Computed values

With GGA-PBEsol, we obtain for a (11-20) slab of rhombohedral InGaNSb (space group R3m) (3.9 Å film) a mean NN distance of 2.094 Å, a distance between the top and bottom atomic planes of the slab of 3.163 Å and a shortest interatomic contact of 1.851 Å.